First-principles data

[GGA-PBEsol] NiCo4Ge2 (space group R-3m), +1.5% equibiaxial strain in (0001), other strain components zero: net spin moment = 0.29 μ_B/atom
[PBEsol+SOC] Fe3N2 (space group R-3c), spins parallel: net spin moment = 0.26 μ_B/atom